DFT results

B2 FeSi, ε_biax = +3% in the (001) plane, all other strains zero; HISS; lowest ω_opt(Γ) (< 0 if imaginary) 286.4 cm^-1
Cd₃Hg₃Se₅Te (space group P3m1), -1.5% equibiaxial strain in (101̄0); r2SCAN; lowest ω_opt(Γ) (< 0 if imaginary) 14.28 cm^-1
O (space group Cmcm); rVV10; lowest ω_opt(Γ) (< 0 if imaginary) 107.2 cm^-1
ZrTi₂CdIn₂ (space group I4/mmm); HSE06; lowest ω_opt(Γ) (< 0 if imaginary) 73.85 cm^-1
MgAg₂SnTe₄ (space group P4̄2m); SevenNet-l3i5 (machine-learned potential); lowest ω_opt(Γ) (< 0 if imaginary) 14.77 cm^-1
Zr₃S₂Se₄ (space group R3), ε_[0001] = -1%, uniaxial; PET-OMat-S+D3(BJ) (machine-learned potential); lowest ω_opt(Γ) (< 0 if imaginary) 71.21 cm^-1
Sn₃Si₂Ge (space group Imm2); PET-OMat-S+D3(BJ) (machine-learned potential); lowest ω_opt(Γ) (< 0 if imaginary) 57.66 cm^-1
CsH (space group P63/mmc); AM05; lowest ω_opt(Γ) (< 0 if imaginary) 40.81 cm^-1; ⟨ε_∞⟩ 3.175; long-wavelength index of refraction (isotropic average) 1.782; optical anisotropy Δn (n_e − n_o) 0.041; vs measured: CsH (Fm-3m): refractive index = 1.28 (at 589 nm)
CuGa₃As₂Te₂ (space group P4̄m2); r2SCAN; lowest ω_opt(Γ) (< 0 if imaginary) 50.36 cm^-1; mean phonon thermal conductivity κ_ph at a temperature of 300 K 13.82 W/m·K; in-plane (⊥ c) lattice thermal conductivity at 300 K 15.61 W/m·K; lattice thermal conductivity in the c direction at 300 K 10.26 W/m·K; direction-averaged lattice contribution to the thermal conductivity at 300 K with every element isotopically pure 14.21 W/m·K
YScInN₃ (space group P3m1), -0.75% equibiaxial strain in (101̄0); r2SCAN; lowest ω_opt(Γ) (< 0 if imaginary) 108.0 cm^-1; mean phonon thermal conductivity κ_ph at a temperature of 300 K 11.06 W/m·K; in-plane (⊥ c) lattice thermal conductivity at 300 K 12.22 W/m·K; lattice thermal conductivity in the c direction at 300 K 8.732 W/m·K; direction-averaged lattice contribution to the thermal conductivity at 300 K with every element isotopically pure 11.07 W/m·K
OsPdAs (space group F4̄3m); HSE06; lowest ω_opt(Γ) (< 0 if imaginary) 202.3 cm^-1
Ir₂ZnGa (space group P4/mmm); MACE-MPA-0 (machine-learned potential); lowest ω_opt(Γ) (< 0 if imaginary) 96.18 cm^-1
GaAlB2P4 (space group Amm2); LDA; lowest ω_opt(Γ) (< 0 if imaginary) 100.7 cm^-1
Cd₂AgZn (space group P4mm); PBEsol; lowest ω_opt(Γ) (< 0 if imaginary) 67.94 cm^-1
Ta3Ti2CN4 (space group P-6m2); PET-OMat-S (machine-learned potential); lowest ω_opt(Γ) (< 0 if imaginary) 68.66 cm^-1
Cu₄Ni₂Sn₃Sb₃ (space group R32); PET-OMat-S (machine-learned potential); lowest ω_opt(Γ) (< 0 if imaginary) 63.23 cm^-1